## slab model of the orthorhombic Pca21 HfO2 (111) surface (free-standing, 3 cation layers), unpassivated film, lattice optimized in the film plane, pre-relaxation areas, c is the polar axis
one-shot HSE06 on r2SCAN+rVV10 orbitals and geometries results
remark: not checked against measurements; the k-mesh can miss a band edge
E_ea relative to the bulk conduction-band edge (positively polarised face): 1.20 eV
electron affinity E_vac − E_C (bulk E_C, surface with negative bound polarization charge): 2.59 eV